Calculated properties

In the lab, BiTaO4 (phase not stated) shows a density of 9.149 g/cm³ (from XRD lattice parameters). At the DFT-r2SCAN level, BiTaO4 (space group Cmcm) shows a density ρ of 7.139 g/cm3, an average nearest-neighbor distance of 1.929 angstrom, an a-axis lattice constant of 6.242 angstrom, a unit-cell parameter b of 9.144 angstrom, a unit-cell edge length c of 7.399 angstrom and a mean Ta-site bond distance (CN = 4) of 1.861 angstrom.
According to DFT-PBEsol, MoCo7 (space group P-6m2) has a density ρ of 9.850 g/cm3, an average nearest-neighbor distance of 2.438 angstrom, an a-axis lattice constant of 4.990 angstrom, a unit-cell edge length c of 3.975 angstrom and a mean Mo-site bond distance (CN = 12) of 2.489 angstrom.
According to DFT-r2SCAN, ScPd (space group Cmmm) has a density ρ of 7.002 g/cm3, an average nearest-neighbor distance of 2.855 angstrom, an a-axis lattice constant of 4.691 angstrom, a unit-cell parameter b of 4.698 angstrom, a unit-cell edge length c of 3.258 angstrom and a mean Sc-site bond distance (CN = 12) of 3.001 angstrom.
At the DFT-PBEsol level, CrAu2 (space group Pnma) (remark: not the ground state) shows a density ρ of 15.16 g/cm3, an average nearest-neighbor distance of 2.772 angstrom, an a-axis lattice constant of 5.006 angstrom, a unit-cell parameter b of 4.642 angstrom, a unit-cell edge length c of 8.408 angstrom and a mean Au-site bond distance (CN = 12) of 2.850 angstrom.
At the DFT-r2SCAN level, YHfTaO6 (space group P-31c) shows a density ρ of 7.652 g/cm3, an average nearest-neighbor distance of 2.038 angstrom, an a-axis lattice constant of 5.335 angstrom, a unit-cell edge length c of 9.586 angstrom and a mean Hf-site bond distance (CN = 6) of 2.071 angstrom.
At the DFT-PBEsol level, Ru9Mo (space group P-6m2) shows a density ρ of 12.37 g/cm3, an average nearest-neighbor distance of 2.635 angstrom, an a-axis lattice constant of 2.701 angstrom, a unit-cell edge length c of 21.37 angstrom and a mean Mo-site bond distance (CN = 12) of 2.705 angstrom.
At the DFT-r2SCAN level, Lu2Ir5B4 (space group Fmmm) shows a density ρ of 15.16 g/cm3, an average nearest-neighbor distance of 2.291 angstrom, an a-axis lattice constant of 5.448 angstrom, a unit-cell parameter b of 9.585 angstrom, a unit-cell edge length c of 11.36 angstrom and a mean Ir-site bond distance (CN = 4) of 2.165 angstrom.
At the rev-vdW-DF2 level, MnPdSeS3 (space group Cm) shows a density ρ of 5.195 g/cm3, an average nearest-neighbor distance of 2.351 angstrom, an a-axis lattice constant of 11.72 angstrom, a unit-cell parameter b of 3.492 angstrom, a unit-cell edge length c of 6.092 angstrom and an angle β between the conventional lattice vectors a and c of 120.4 deg.
At the DFT-r2SCAN level, Ba3PbS4 (space group P4/mmm) shows a density ρ of 4.918 g/cm3, an average nearest-neighbor distance of 3.090 angstrom, an a-axis lattice constant of 4.471 angstrom, a unit-cell edge length c of 12.62 angstrom and a mean Pb-site bond distance (CN = 6) of 3.128 angstrom.
According to DFT-PBEsol, SmIr3B (space group Pm-3m) has a density ρ of 16.43 g/cm3, an average nearest-neighbor distance of 2.279 angstrom, an a-axis lattice constant of 4.209 angstrom and a mean Ir-site bond distance (CN = 2) of 2.104 angstrom.
At the DFT-PBEsol level, Fe3PtPd4 (space group Pmmm) shows a density ρ of 11.97 g/cm3, an average nearest-neighbor distance of 2.638 angstrom, an a-axis lattice constant of 2.700 angstrom, a unit-cell parameter b of 5.356 angstrom, a unit-cell edge length c of 7.560 angstrom and a mean Pd-site bond distance (CN = 12) of 2.684 angstrom.
According to DFT-HSE06, CsBiCl6 (space group R-3m) has a density ρ of 3.147 g/cm3, an average nearest-neighbor distance of 2.671 angstrom, an a-axis lattice constant of 7.194 angstrom, a unit-cell edge length c of 19.59 angstrom and a mean Bi-site bond distance (CN = 6) of 2.476 angstrom.
At the DFT-HSE06 level, Ba4Sr3MgGe4 (space group Pm) shows a density ρ of 4.491 g/cm3, an average nearest-neighbor distance of 3.230 angstrom, an a-axis lattice constant of 8.514 angstrom, a unit-cell parameter b of 5.125 angstrom, a unit-cell edge length c of 9.553 angstrom and an angle β between the conventional lattice vectors a and c of 91.69 deg.
At the DFT-r2SCAN level, Zn2PbSe4 (space group I-4) shows a density ρ of 5.870 g/cm3, an average nearest-neighbor distance of 2.493 angstrom, an a-axis lattice constant of 5.707 angstrom, a unit-cell edge length c of 11.36 angstrom and a mean Pb-site bond distance (CN = 4) of 2.658 angstrom.
At the DFT-PBEsol level, Pt3Rh2Al (space group Cmmm) shows a density ρ of 15.89 g/cm3, an average nearest-neighbor distance of 2.662 angstrom, an a-axis lattice constant of 3.841 angstrom, a unit-cell parameter b of 11.60 angstrom, a unit-cell edge length c of 7.675 angstrom and a mean Rh-site bond distance (CN = 12) of 2.728 angstrom.
According to DFT-PBEsol, CoAgBi6 (space group R-3) has a density ρ of 11.01 g/cm3, an average nearest-neighbor distance of 2.627 angstrom, an a-axis lattice constant of 6.663 angstrom, a unit-cell edge length c of 16.72 angstrom and a Bi-site bond distance averaged over the first neighbor shell of 2.587 angstrom.